Simulation summary

compound; system; method; remark; result
β-PbF2(111); ligand transfer F* + HCl → Cl* + HF, which hands Cl to a top Pb atom (originally bonded to 7 F), 1.35 nm² cell; RPBE//r²SCAN+rVV10; "not checked against measurements; may include a rearrangement of the surface; other bonds change too"; reaction energy from the separated reactants to the separated products 0.83 eV
the reaction Ta(NH3)Cp(CO)3* → TaCp(CO)3* + NH3* on N-terminated ε-TaN(10-11); -; RPBE//rev-vdW-DF2; this method puts whole depositions too far uphill; surface reaction energy ΔE, each adsorbate in its own cell -2.06 eV
CoCl2* → CoCl* + Cl* over Si-terminated CoSi2(111) in the presence of 5.4 CH3 per nm²; A = 1.12 nm²; optB88-vdW//rev-vdW-DF2; "this method puts whole depositions too far uphill; the surface itself rearranges; the layer rearranges into a lower form than its reference"; surface reaction energy ΔE, each adsorbate in its own cell -0.47 eV
CH2C(C)C(C)CH2* → CH2C(C)CC* + CH2* on Al/Ru-terminated RuAl(110); -; r²SCAN+rVV10//rev-vdW-DF2; "not checked against measurements; the slab's lower magnetic state isn't used"; surface reaction energy ΔE, each adsorbate in its own cell 0.36 eV